rhodium (Fm-3m)
functional: PBE
electronic density of states near the Fermi level (within about 0.4 eV): 1.355 states/eV per atom